First-principles data

WC-type MoN in P-6m2 by vdW-DF2 (remark: without LO-TO splitting) -> highest zone-center phonon frequency 431 cm⁻¹
tetragonal La2PdZnAs2O2 in P-4m2, no. 115, biaxially strained by +0.8% in the (110) plane by MACE-MPA-0 (machine-learned potential) -> volume 19 Å³ per atom
delta-Pd2Al3 by DFT (r2SCAN) (remark: without LO-TO splitting) -> highest zone-center phonon frequency 338 cm⁻¹
rhombohedral SrTl2O2 in R-3m, no. 166 by r²SCAN+D3(BJ) -> volume 21 Å³ per atom